Simulation summary

hydroxylated monoclinic ZrO2 (-111) surface with a bridging OH density of 4.5 nm⁻², reaction C6H6N* + H2O → aniline + OH* at a full inhibitor layer of aniline (bound by aniline + OH* → C6H6N* + H2O; 2.3 per nm²), surface cell area 1.33 nm² / optB88-vdW//r2SCAN+rVV10 (remark: r2SCAN+rVV10 missed its lab check on layers' densities and losses) / barrier height measured from the adsorbed state 0.33 eV / ETS − E(separated reactants) -0.55 eV / ΔE, separated reactants → adsorbed products -1.13 eV / reaction energy from the separated reactants to the separated products 0.19 eV / byproduct desorption energy, E_des 1.32 eV
gaseous Nb(SH)⁻, quartet, anion of: (sulfanyl)niobium / ωB97M-V//ωB97X-D3(BJ) (remark: a ground state's spin is unsure) / spin-state splitting E_sextet − E_quartet (no ZPE) 0.12 eV
tungsten (W) (#229), self-supporting film (orientation (110), thickness 0.67 nm), 3 atomic planes, ordered array of 7 H adatoms per nm² on the upper surface, at 300 K, current flow in the [001] direction / r2SCAN (remark: not checked against measurements) / ballistic-limit G/W (chemical potential shift Δμ = -0.2 eV) 10.1 G₀/nm / ballistic-limit G/W (chemical potential shift Δμ = -0.1 eV) 9.05 G₀/nm / ballistic-limit G/W (chemical potential shift Δμ = +0.1 eV) 9.31 G₀/nm / ballistic-limit G/W (chemical potential shift Δμ = +0.2 eV) 10.6 G₀/nm
rock-salt magnesia, B_Mg-B_Mg associate, lowest-energy structure taken separately for each charge / HSE06 (remark: the supercell may bias an open shell's anisotropy; not checked against measurements) / (0/-1) charge transition level above the VBM at -1.5% hydrostatic volume change 6.421 eV / (0/-1) charge transition level above the VBM at +1.5% hydrostatic volume change 6.177 eV / thermodynamic transition level 0/-1 above the valence band edge for -2% biaxial strain on (001), in the most stable defect orientation 6.082 eV / thermodynamic transition level 0/-1 above the valence band edge for +2% biaxial strain on (001), in the most stable defect orientation 5.878 eV / Fermi level above EV at which the stable charge state changes between 0 and -1, for the lowest-energy defect orientation at -1% strain under uniaxial stress along [110] 6.232 eV / Fermi level above EV at which the stable charge state changes between 0 and -1, for the lowest-energy defect orientation at +1% strain under uniaxial stress along [110] 6.243 eV
acid hydrolysis of the Si-O bond in the silicon oxynitride cluster model Si(NH2)(OH)2-OSiH3 by aqueous H3O⁺, 3 additional explicit water molecules, 1 M etchant, associative mechanism / LC-ωPBE-D3(BJ)/SMD//B3LYP-D4 (remark: this method missed its lab check; in ωB97M-V/SMD it lies below a neighboring minimum, so is no barrier from that side) / Gibbs free energy of the second transition state (H transfer) relative to the separated reactants at 25 °C -3.0 kJ mol⁻¹
layered hexagonal (held flat) Al0.67Sc0.33N with Y on 8.33% of the cation sites, clamped to the wurtzite phase's (0001) plane at +1% biaxial strain, one quasi-random Al28Sc16Y4N48 cell / PBEsol (remark: not checked against measurements) / energy relative to the wz film 126.3 meV per formula unit
surface reaction AlH2_ads → AlH_ads + H_ads on single-crystal Pt(111) / rev-vdW-DF2 / d(Al–H) at the transition state for the bond being cleaved 2.56 angstrom / imaginary frequency of the transition state (magnitude, rigid slab) 259 cm^-1 / net charge on the adsorbate at the saddle point (Bader partitioning) 1.42 e / ΔE_ZPE‡ for the forward reaction -0.02 eV
gaseous SeH(NHMe), name: hydrido(methylamido)selenium / ωB97M-V//ωB97X-D3(BJ) (remark: not checked against measurements) / vertical IP 9.08 eV / adiabatic IE 8.01 eV / adiabatic electron affinity EA_ad (anion fragments into a weakly bound complex) 0.36 eV / vertical electron detachment energy of the weakly bound anionic fragment complex 2.52 eV
Si–Si acid hydrolysis of Si(SiH3)2(OH)-SiH3 (silicon cluster model, aqueous, with H3O⁺), 3 more waters included explicitly, 1 mol dm⁻³ etchant, proceeds directly with no adduct / DLPNO-CCSD(T)/CBS//B3LYP-D4 plus ωB97M-V/SMD solvation (remark: this method missed its lab check; probably too high, as the hydronium must stay beside the bond) / Gibbs free energy of the reactant complex relative to the separated reactants at 25 °C 29.2 kJ mol⁻¹ / ΔG‡ relative to separated reactants (Si-O forming, Si-Si breaking, 3 H transfers, 25 °C) 176.0 kJ mol⁻¹ / Gibbs free energy change from the separated reactants to the product complex at 25 °C -35.4 kJ mol⁻¹
interstitial N at the coincidence interface of tetragonal MoSi2(110) with N-terminated WC-type TaN(0001), areal solute density 1/0.71 nm⁻², commensurate 4:9 surface cells, θ = 0.1°, ε(TaN) = 2.8%, 2.5% / r2SCAN (remark: this method missed its lab check; an idealized interface, with no sites tried inside the TaN; the fracture surfaces are metastable; the host has moments that may be an artifact) / Rice-Wang embrittlement energy per solute atom, signed negative for embrittlers and positive for cohesion enhancers, solute ending up on the MoSi2 fracture surface -0.49 eV / shift in the work of separation per unit interface area due to segregation, for cleavage leaving the solute on MoSi2 -0.11 J m⁻²
nitrogen incorporated in place of oxygen in the amorphous InGaZnO4 network, where the host O had bonds of 1.83 Å to Ga and 1.93 and 1.96 Å to Zn, Fermi level at the bottom of the conduction band, with respect to 1/2 N2 and 1/2 O2 / HISS (remark: a learned potential made the glass; not checked against measurements, and a related check on crystals missed; a single hole may be bound too weakly; one site in one model) / defect formation energy, q = 0 4.44 eV
bare Ge(100), with buckled dimers (p(2×2)), Cl atom (bonded to Ge of the surface) of reacted HCl (split into Cl (on Ge) and H (on Ge)), coverage 0.78 per nm² / PBEsol ΔSCF on r2SCAN+rVV10 geometries (remark: other products may be lower) / binding energy Eb of the chlorine 2p3/2 level with respect to the vacuum level of the surface without adsorbates (calibrated to one measured line) 203.08 eV
wurtzite AlN (P63mc), As on N's site, charge +1, 1 unpaired electron, no free-carrier scattering, 1e20 defects/cm³, 300 K, relaxation-time approximation / r2SCAN + T-matrix and Boltzmann transport (remark: this method missed its lab check on dopants that give free carriers; the defect's scattering is probably a little low; leaves out scattering by the defect's spin or reorientation) / phonon frequency f_50 at 50% of the accumulated κph 4.5 THz / Λph at 50% cumulative κph 81 nm
amorphous InGaZnO_x (In/Ga/Zn molar ratio 1/1/2), O vacancy holding one H (charge 0; as H on metal; the missing O was bonded to 1 In, 1 Ga and 2 Zn; nearest metals Ga at 1.8 Å, Zn at 2.3 Å, In at 2.5 Å, Zn at 2.5 Å and Ga at 3.4 Å) / r2SCAN (remark: not checked against measurements; a learned potential made the glass; this form is never the stable one in HSE06) / root-mean-square width of the entire electron spin resonance spectrum arising from indium, gallium and hydrogen hyperfine interactions 552.9 mT / standard deviation of the full EPR spectrum due to In, Ga and H hyperfine splittings excluding the largest-contributing nucleus 14.8 mT / unpaired-spin participation ratio relative to the cell size (about 160 atoms) 0.039
aqueous [NbO(C2H3O2)(OH)3(H2O)]⁻, distorted octahedral, singlet, ligand bound by 1 carboxyl O; ligand, in any protonation state: acetate / B3LYP-D4/C-PCM with no outer waters / Nb–O(carboxyl) distance 2.164 angstrom / length of the terminal Nb–oxo bond 1.748 angstrom / minimum niobium–oxygen bond length to an OH ligand 1.973 angstrom / length of the longest niobium–hydroxide bond 1.989 angstrom / length of the Nb–O(aqua) bond 2.469 angstrom
Cd-doped monoclinic ZrO2 (P21/c) with Cd on 6.25% of cation sites and charge-compensating vacancies on 3.12% of O sites, zero pressure, one Zr30Cd2O62 SQS / LDA (remark: not checked against measurements) / calculated energy band gap (counting any defect levels) 3.15 eV